At the DFT (r2SCAN) level, MoSi62Sb [R3m, No. 160] shows a volume per atom of 20.4 Å³ per atom.
According to DFT (r2SCAN), ZrSm2PbO7 [Imma, No. 74] has a volume per atom of 14.0 Å³ per atom.
According to DFT (r2SCAN), KSi2 [P-3m1, No. 164] has a volume per atom of 25.4 Å³ per atom.
According to DFT (r2SCAN), Ca3SbO [Pm-3m, No. 221] has a volume per atom of 21.9 Å³ per atom.